DFT results

PET-OMat-S (machine-learned potential) predicts that Sn5Ge3Si4 in P3m1, trigonal (-3% uniaxial strain along [1-100]) has a V/N of 27 Å³/atom.
GGA-PBEsol gives Ti2HfCN2 in P3m1, trigonal (-3% biaxial strain in the (11-20) plane) a V/N of 10 Å³/atom.
GGA-PBEsol predicts that W3CrO12 in Pmmm, orthorhombic has a V/N of 13 Å³/atom.
GGA-PBEsol predicts that Si3Ge3N8 in R3, rhombohedral has a V/N of 11 Å³/atom.
GGA-PBE gives TiTa2NbRu4 in Cmmm, orthorhombic (at 8 GPa) a V/N of 15 Å³/atom.
PET-OMat-S+D3(BJ) (machine-learned potential) predicts that Pt2S3Se in P3m1, trigonal (at 1 GPa) has a V/N of 19 Å³/atom.
GGA-PBE gives Ta2NbSi6 in C222, orthorhombic (at 7.5 GPa) a V/N of 14 Å³/atom.
GGA-PBEsol predicts that Ni6AuHg in P-6m2, hexagonal has a V/N of 12 Å³/atom.
PET-OMat-S (machine-learned potential) predicts that RuCo2NiSi8 in C2/m, monoclinic has a V/N of 14 Å³/atom.
CHGNet 0.3.0+D3(BJ) (machine-learned potential) predicts that PbSc2TiO6 in R32, rhombohedral (at 6 GPa) has a V/N of 12 Å³/atom.
MACE-MPA-0 (machine-learned potential) gives molybdenum mononitride (MoN) in P63mc, hexagonal a V/N of 12 Å³/atom.
DFT-LDA gives Ta2TiCN2 in Amm2, orthorhombic a V/N of 11 Å³/atom.